Simulation summary

With GGA-PBEsol, we obtain for ordered NaIn$_{0.5}$Ga$_{0.5}$S$_2$ (space group I$\bar{4}$) a bulk modulus K of 32 GPa.

With HSE12s, we obtain for CsMgBi (100) (space group P4/nmm) (12.5 Å thick layer) a calculated band gap E$_g$ of 0.90 eV.

With r²SCAN+D3(BJ), we obtain for MgBrAt (space group C2/m) a unit-cell parameter a of 14.69 Å, a b of 4.096 Å and a unit cell dimension c of 6.952 Å.

Calculations on a manganese substitutional on ruthenium (Mn$_\text{Ru}$) (site 2 of 2) in Mg$_3$RuO$_6$ (space group R$\bar{3}$) (1 in every 4 substituted) with GGA-PBEsol yield a substitution energy of -1.15 eV.

With r²SCAN+rVV10, we obtain for Li5AlS4 (space group P21/m) a calculated width of the largest electronic gap close to E$_F$ of 4.131 eV and a calculated occupied-unoccupied gap of 4.131 eV.

With r2SCAN meta-GGA, we obtain for wurtz-stannite Li$_2$CdGeS$_4$ (010) (13.6 Å thick layer) a surface energy of 0.26 J m⁻².

Calculations on a neutral Ge vacancy in Sn2GeSiO8 (space group P2/m) (48-atom cell) with r2SCAN meta-GGA (remark: doubtful: the moment doesn't fit the electron count, so bands are partly filled on this k-mesh) yield a total spin magnetic moment of the cell of 3.889 μB and a largest local spin magnetic moment μ$_{spin}$ of 0.532 μB.

With HSE06 hybrid DFT, we obtain for neutral zirconium on the zinc site (Zr$_\text{Zn}$) (site 1 of 4) in ordered Hf$_{0.25}$Zr$_{0.75}$Zn$_2$ (space group P3m1) (36-atom supercell, referenced to the pure elements) (remark: doubtful: it includes the strain energy of another functional's geometry) an E$_{form}$ of 0.73 eV.

Calculations on MnPdP (100) (space group P4/nmm) (7.3 Å thick layer) with HSE12s yield a spin polarization around the Fermi energy of 7.96 % and a largest local spin magnetic moment μ$_{spin}$ of 4.286 μB.

Calculations on a neutral Ge vacancy in YMnGe (space group Pnma) (24-atom cell) with r2SCAN meta-GGA yield an average displacement of first-nearest-neighbor atoms away from the defect site of -0.007 Å and a largest displacement magnitude among host-lattice atoms of 0.127 Å.

Calculations on a neutral arsenic monovacancy (V$_\text{As}$) (8-fold site) in Ti$_2$SiAs$_3$ (space group P$\bar{4}$m2) (48-atom supercell, referenced to the pure elements) with MACE-MPA-0 (machine-learned potential) yield an E$_{form}$ of 1.91 eV.

Calculations on Li$_3$AgPb$_4$Te$_4$F$_4$ (space group I$\bar{4}$2m) with r2SCAN meta-GGA yield a hole effective mass m$_h$* harmonically averaged over directions of 0.480 mₑ and a mixing energy relative to AgPbTeF and LiPbTeF in the P4/nmm structure of -2.213 meV per atom.

Calculations on a neutral zinc monovacancy (V$_\text{Zn}$) (site 2 of 4) in Cd$_3$Zn$_4$S$_7$ (space group Cm) (28-atom simulation cell) with MS1 (remark: doubtful: the moment doesn't fit the electron count, so bands are partly filled on this k-mesh) yield a total spin magnetic moment of the cell of 1.663 μB and a largest local spin magnetic moment μ$_{spin}$ of 0.259 μB.

Calculations on BeCdGe$_2$As$_4$ (space group I$\bar{4}$) with GGA-PBEsol (remark: doubtful) yield a conduction-band effective mass of 0.20 mₑ.

With r2SCAN meta-GGA, we obtain for a titanium substitutional on zirconium (Ti$_\text{Zr}$) (8-fold site) in Zr$_5$MnSb$_3$ (space group P6$_3$/mcm) (1 in every 20 substituted) a unit-cell parameter a of 8.652 Å, a unit cell dimension c of 5.799 Å, an average bond length at the dopant site (8 nearest neighbors) of 2.983 Å and a relative change in volume per atom of -1.056 %.

With MACE-MPA-0 (machine-learned potential), we obtain for Mg$_3$La$_2$Pd$_2$ (space group C2/m) a formation energy from the elements of -0.57 eV atom⁻¹.

With r2SCAN meta-GGA, we obtain for CsKScInO$_4$ (space group P$\bar{1}$) a mixing energy relative to K$_2$ScInO$_4$ and Cs$_2$ScInO$_4$ in the P2/m structure of 20.53 meV per atom.

Calculations on neutral carbon on the silicon site (C$_\text{Si}$) in V$_4$AuSiC$_2$ (space group P$\bar{6}$m2) (32-atom simulation cell) with r2SCAN meta-GGA yield a DOS near E$_F$ (about ±0.4 eV) of 0.647 states/eV per atom.

Calculations on SrAlGaS$_4$ (space group I222) with GGA-PBEsol yield a conduction-band effective mass of 0.43 mₑ.

Calculations on ZnCu$_2$Al$_2$Te$_6$ (space group P1) with r2SCAN meta-GGA yield a mass density of 5.297 g/cc, an average nearest-neighbor distance of 2.573 Å, a unit-cell parameter a of 7.265 Å, a b of 7.272 Å, a unit cell dimension c of 8.043 Å and an average distance between Zn and its 4 nearest neighbours of 2.644 Å.

With GGA-PBEsol, we obtain for a hydrogen substitutional on oxygen (H$_\text{O}$) in hexagonal zirconium monoxide (1 in every 18 substituted) a DOS near E$_F$ (about ±0.4 eV) of 0.198 states/eV per atom.

With PBEsol+DMFT, we obtain for a neutral Sr vacancy in SrNbO3 (space group I4/mcm) (40-atom cell) a largest local d moment surviving at long times in the paramagnet of 0.135 μB and a max. d-shell μ$_{inst}$ of 1.457 μB.

With GGA-PBEsol, we obtain for Ni$_2$GaGe$_2$ (space group Pmmn) a mean atomic volume of 13.9 Å3/atom.

Calculations on LaSn (space group P21/m) with HSE06 hybrid DFT yield a calculated band gap E$_g$ of 0.00 eV.